crystal  case  theory  remark  negative-ion energy change on relaxing from the neutral's geometry [eV]
gaseous Ti(NH2)(NMe2)  name: amido(dimethylamido)titanium  ωB97M-V//ωB97X-D3(BJ)  a structure keeps a stray imaginary mode; spin-contaminated  -0.09
gaseous HfBr  name: hafnium monobromide  ωB97M-V//ωB97X-D3(BJ)  -  -0.11
gaseous MoCp(CO)2  name: dicarbonyl(cyclopentadienyl)molybdenum  ωB97M-V//ωB97X-D3(BJ)  -  -0.21
gaseous RuOBr  name: bromooxoruthenium  ωB97M-V//ωB97X-D3(BJ)  a ground state's spin is unsure  -0.40
gaseous TaCl3(NEtMe)  name: trichloro(ethylmethylamido)tantalum  ωB97M-V//ωB97X-D3(BJ)  a ground state's spin is unsure; spin-contaminated  -0.40
gaseous CuFCl  name: chlorofluorocopper  ωB97M-V//ωB97X-D3(BJ)  -  -0.05
gaseous MnO  name: manganese monoxide  ωB97M-V//ωB97X-D3(BJ)  -  -0.03
gaseous Co(CO)(NO)(PH3)  name: carbonyl(nitrosyl)(phosphine)cobalt  ωB97M-V//ωB97X-D3(BJ)  spin-contaminated  -0.38
gaseous Mo(acac)  name: (acetylacetonato)molybdenum  ωB97M-V//ωB97X-D3(BJ)  a ground state's spin is unsure; spin-contaminated  -0.31
gaseous NbBr  name: niobium monobromide  ωB97M-V//ωB97X-D3(BJ)  a ground state's spin is unsure  -0.13
gaseous InCl2(NEt2)  name: dichloro(diethylamido)indium  ωB97M-V//ωB97X-D3(BJ)  -  -1.45
gaseous ScH  name: scandium monohydride  ωB97M-V//ωB97X-D3(BJ)  a ground state's spin is unsure; spin-contaminated  -0.09
gaseous RuH2(CO)  name: carbonyldihydridoruthenium  ωB97M-V//ωB97X-D3(BJ)  -  -0.49
gaseous Rh(NH2)  name: amidorhodium  ωB97M-V//ωB97X-D3(BJ)  spin-contaminated  -0.14
gaseous MoMe2  name: dimethylmolybdenum  ωB97M-V//ωB97X-D3(BJ)  a ground state's spin is unsure; spin-contaminated  -0.03
gaseous AlO2  name: aluminium dioxide  ωB97M-V//ωB97X-D3(BJ)  -  -0.18